DFT results

Task: estimate the LDA result for a (001) slab of γ-FeLiO2 (4.1 Å film).
Answer: average DOS within approximately ±0.2 eV of the Fermi level 0.416 states/eV per atom, spin polarization near the Fermi level -31.65 % and maximum atom-resolved spin moment 3.398 μ_B

Q: What does LDA give for a (100) slab of Sn4PbSe5 (C2/m, #12) (12.2 Å film) (remark: doubtful: the cells may differ in a second way, such as a distortion that only some of them made, so their differences needn't come from the stated change)?
A: The ionization potential is 5.23 eV.

Task: estimate the PBEsol result for a Hf-for-Nb substitution (Hf(Nb)) (next to 3 C and 3 N) in Nb2Zr3CN4 (Cm, #8) (1 in 6).
Answer: average DOS within approximately ±0.4 eV of the Fermi level 0.344 states/eV per atom

Q: What does PBEsol give for SnNiRhLaSb (P4/nmm, #129)?
A: The min. optical phonon freq. at Γ (imag. as negative) is 65.23 cm⁻¹.